Simulation summary

CrB-type YSi in Cmcm, Pt substituting for Y, 12.5% Pt by HSE06 hybrid DFT → electronic density of states near the Fermi level (within about 0.4 eV) 0.389 states/eV per atom
Y3NiAl3 intermetallic in P-1, neutral Ni self-interstitial (Ni(i)), 28-atom cell by r2SCAN meta-GGA → greatest distance moved by any host atom 0.488 Å
NaP2SbS6 in P21, P-site Ge (GeP) (site 1 of 2), 1 in 8 by DFT (PBEsol) → substitution energy E_sub 1.12 eV
Sr2Ir3AgSn4 in P-4m2, Cd substituting for Ag, 1 in 4 by BEEF-vdW → electronic density of states near the Fermi level (within about 0.4 eV) 0.613 states/eV per atom